Calculated properties

compound  case  theory  center–ligand internuclear distance R(W–S) [angstrom]  smallest S–W–S valence angle [degrees]  largest angle subtended at W by two S atoms [degrees]
gaseous WS3⁺  doublet, cation of: tungsten trisulfide  ωB97X-D3(BJ)  2.105  103  104